r²SCAN predicts that TlGaPAs in P3m1 (+2% uniaxial strain along [0001]) (remark: doubtful) has a DOS within ~0.2 eV of EF of 0.020 states/eV per atom.

GGA-PBE gives Si2CGe in Pmm2 a DOS within ~0.2 eV of EF of 0.128 states/eV per atom.

EAM (force field) predicts that CoCuAl2 in P4/mmm (at 4 GPa) (remark: without LO-TO splitting) has a top zone-centre optical mode of 304 1/cm.

LAK predicts that TlBiSe2 in R-3m (at 1.5 GPa) has a directionally averaged hole effective mass (harmonic mean) of 0.239 m0.

GGA-PBE predicts that BaSrCuO3 in C2/m (C2/m order with 44% unlike pairs) has a formation energy of -2.01 eV atom⁻¹.

GGA-PBE gives SrCdO2 in R-3m an elastic modulus C33 of 153.8 GPa, an elastic modulus C44 of 33.38 GPa, a VRH Poisson's ratio of 0.355, a vL (polycrystal) of 4.768 km s⁻¹, a shear sound speed (polycrystalline) of 2.263 km s⁻¹ and a Debye temperature from elastic constants of 303.3 K.

MS2 predicts that a sheet of PtSSe (remark: doubtful) has an E_vac − E_CBM of 4.74 eV.

WC gives MoSiC2 in P3m1 (+3% biaxial strain in the (10-10) plane, other dimensions held) (remark: doubtful: the average over energy may be far from the value at the Fermi level itself, and can even change the other way) a DOS within ~0.2 eV of EF of 0.329 states/eV per atom.

GGA-PBEsol predicts that double perovskite Ba2ZnMoO6 (at 16 GPa) has a minimum optical phonon frequency ω_min at the Γ point (imaginary modes negative) of 124.1 1/cm, an average electronic part of the relative permittivity of 5.533, a zero-frequency electronic refractive index (directional average) of 2.352 and an optical birefringence (extraordinary minus ordinary) of 0.000.

SevenNet-l3i5+D3(BJ) (machine-learned potential) predicts that Al4As3Sb in Cm (+1% biaxial strain in the (010) plane, other dimensions held) has an energy difference ΔE with respect to the unstrained lattice of 2.301 meV/atom and an avg. in-plane stress (+ = tension) of 1.473 GPa.

GFN1-xTB (tight binding) gives B2NP in P-6m2 (remark: doubtful: it relaxed to a cell whose proportions differ from the given one's by over 8%) a GH of 18.17 GPa, an aggregate Young's modulus Y (VRH) of 51.61 GPa, an elastic modulus C11 of 402.7 GPa, an elastic modulus C12 of 392.1 GPa, an elastic modulus C13 of 12.02 GPa and an elastic modulus C33 of 30.93 GPa.

GGA-PBEsol predicts that IrNi2Cu2 in R-3m has a mass density of 12.34 g/cm³, a mean nearest-neighbour (NN) spacing of 2.497 Å, a lattice constant a of 2.588 Å, a c-axis length of 30.38 Å and a mean distance between the iridium site and the 12 closest atoms of 2.569 Å.